Computed values

Compound, Case, Method, Remark, in-plane surface stress τ in the direction of the 5.01 Å cell vector (positive in tension) [N/m], Surface stress in the in-plane direction orthogonal to the 5.01 Å edge of the surface cell (positive values tensile) [N/m], Magnitude of the surface stress fxy (x along the 5.01 Å cell edge) [N/m]
vacuum-separated HfO2 (100) slab containing 6 cation planes and constructed from the non-centrosymmetric orthorhombic structure (space group Pca2_1), "top and bottom surfaces each losing 1 O per 25 Å² cell and gaining 2 Cl per O lost, polar direction c", r2SCAN+rVV10, not checked against measurements, -2.89, -4.95, 1.74